With r2SCAN meta-GGA, we obtain for CaBi2S3O (space group Cm) a formation energy per atom of -1.2 eV atom⁻¹. With PBEsol+D3, we obtain for NaSr2LaTe4 (space group P2/m) a formation energy per atom of -1.6 eV atom⁻¹. Calculations on Ca2Bi2O7 (space group P-1) with r2SCAN+rVV10 yield a formation energy per atom of -1.8 eV atom⁻¹. With DFT (PBEsol), we obtain for MnNi5 (space group Cmmm) a formation energy per atom of -0.1 eV atom⁻¹.